Simulation summary

formula	case	method	remark	result
free-standing (111) slab of monoclinic (P21/c) Hf₀.₅Zr₀.₅O₂ with 3 cation layers	plane-by-plane Hf/Zr ordering, uncovered surfaces	r²SCAN+rVV10	the same calculation in HSE06 missed its lab check; the k-mesh can miss a band edge	ionisation energy from the bulk band edge (mean of both faces) 7.29 eV
free-standing GeO₂(110) thin film (rutile, P42/mnm, 4 cation layers)	2×1 surface unit cell, area 36 Å², H₂O adsorbed on both sides, 2 on each	r²SCAN+rVV10	not checked against measurements; sensitive to the arrangement of H; the k-mesh can miss a band edge	ionisation energy (mean of both faces) 7.17 eV; electron affinity E_vac − E_C (avg. of both sides) 4.23 eV; calculated bandgap energy (counting any surface states) 2.94 eV
freestanding HfO₂ thin film with (111) surfaces and 5 cation layers derived from the cubic P4̄3m structure	at -6% biaxial strain, bare, held to its symmetry	one-shot HSE06 on r²SCAN+rVV10 orbitals and geometries	not checked against measurements; keeps its phase only while its symmetry is held; the k-mesh can miss a band edge	ionisation energy of the positively polarised face 7.98 eV; IP (P⁻ surface) 8.30 eV; electron affinity (EA) on the face with positive polarisation charge 2.31 eV; electron affinity χ of the negatively poled surface 2.63 eV; calculated bandgap energy (counting any surface states) 5.67 eV
a free-standing (112) film of 5 cation layers cut from tetragonal (P42/nmc) ZrO2	indexed on a 3.6 × 3.6 × 5.2 Å cell, bare, held to its symmetry	r²SCAN+rVV10	not checked against measurements; keeps its phase only while its symmetry is held; the k-mesh can miss a band edge	ionisation energy (mean of both faces) 5.61 eV; electron affinity E_vac − E_C (avg. of both sides) 1.80 eV; calculated bandgap energy (counting any surface states) 3.81 eV
free-standing TiO₂(101) thin film (rutile, P42/mnm, 6 cation layers)	(2×1) surface cell, 2 extra O in peroxide form per face per 50 Å²	r²SCAN+rVV10	not checked against measurements; the k-mesh can miss a band edge	ionisation energy (mean of both faces) 7.21 eV; electron affinity E_vac − E_C (avg. of both sides) 5.04 eV; calculated bandgap energy (counting any surface states) 2.17 eV
a free-standing (10-11) film of 2 cation layers cut from hexagonal (P-3m1) La2O3	indexed on a 3.9 × 3.9 × 6.1 Å cell, bare	r²SCAN+rVV10	not checked against measurements; the film left that phase as it relaxed, and what it became depends on the search; the k-mesh can miss a band edge	ionisation energy (mean of both faces) 4.99 eV; electron affinity E_vac − E_C (avg. of both sides) 1.35 eV; calculated bandgap energy (counting any surface states) 3.64 eV
slab model of the tetragonal ZrO₂ (101) surface (P42/nmc, free-standing, 6 cation layers)	indexed on a 3.6 × 3.6 × 5.2 Å cell, 1×2 cell, bare, doped with 2 Y for Zr and 1 O vacancy per 91 Å² cell, dopants in the second cation layer	one-shot HSE06 on r²SCAN+rVV10 orbitals and geometries	not checked against measurements; the k-mesh can miss a band edge	ionization energy of the surface near the dopants 7.52 eV; IP (far surface) 8.07 eV; electron affinity E_ea of the film face nearer the dopant atoms 1.90 eV; electron affinity (EA) at the face farther from the dopants 2.44 eV; calculated bandgap energy (counting any surface states) 5.62 eV
unsupported w-GaN(101̄0) film (P6_3mc, 6 cation layers)	bare slab subjected to a biaxial strain of +2%	r²SCAN+rVV10	not checked against measurements; the k-mesh can miss a band edge	ionisation energy (mean of both faces) 5.91 eV; electron affinity E_vac − E_C (avg. of both sides) 3.88 eV; calculated bandgap energy (counting any surface states) 2.03 eV
a free-standing (110) film of 11 cation layers cut from zinc blende (F-43m) ZnO	indexed on a 4.5 × 4.5 × 4.5 Å cell, bare	one-shot HSE06 on r²SCAN+rVV10 orbitals and geometries	this method missed its lab check; the k-mesh can miss a band edge	ionisation energy from the bulk band edge (mean of both faces) 7.25 eV
free-standing θ-Al₂O₃(010) slab (C2/m) with 7 cation layers	indices in the a, b, c = 11.8, 2.9, 5.6 Å setting, adsorbate-free	one-shot HSE06 on r²SCAN+rVV10 orbitals and geometries	not checked against measurements; it may have no barrier to the lower form; only metastable; the k-mesh can miss a band edge	ionisation energy (mean of both faces) 7.46 eV; electron affinity E_vac − E_C (avg. of both sides) 3.08 eV; calculated bandgap energy (counting any surface states) 4.38 eV
free-standing (110)-cut slab of CaF₂-type CeO₂ (Fm-3m) containing 8 cation planes	equilibrium in-plane lattice, per-area values based on the as-cut area, adsorbate-free	HSE06 on r²SCAN+rVV10 geometries	not checked against measurements; the k-mesh can miss a band edge	ionisation energy (mean of both faces) 5.80 eV; electron affinity E_vac − E_C (avg. of both sides) 2.63 eV; calculated bandgap energy (counting any surface states) 3.17 eV
free-standing (1̄11) slab of monoclinic (P21/c) HfO₂ with 6 cation layers	unpassivated, 44 Å² cell containing 2 La_Hf and 1 oxygen vacancy, dopants in the first cation layer at the surface	one-shot HSE06 on r²SCAN+rVV10 orbitals and geometries	not checked against measurements; the k-mesh can miss a band edge	ionization energy of the surface near the dopants 5.93 eV; IP (far surface) 7.60 eV; electron affinity E_ea of the film face nearer the dopant atoms 1.02 eV; electron affinity (EA) at the face farther from the dopants 2.69 eV; calculated bandgap energy (counting any surface states) 4.91 eV
slab model of the tetragonal HfO₂ (101) surface (P42/nmc, free-standing, 6 cation layers)	indexed on a 3.6 × 3.6 × 5.2 Å cell, bare, doped with 1 Al for Hf and 1 interstitial H per 45 Å² cell, dopants in the second cation layer	one-shot HSE06 on r²SCAN+rVV10 orbitals and geometries	not checked against measurements; the doped film is only metastable; the k-mesh can miss a band edge	ionization energy of the surface near the dopants 7.69 eV; IP (far surface) 7.91 eV; electron affinity E_ea of the film face nearer the dopant atoms 1.89 eV; electron affinity (EA) at the face farther from the dopants 2.11 eV; calculated bandgap energy (counting any surface states) 5.80 eV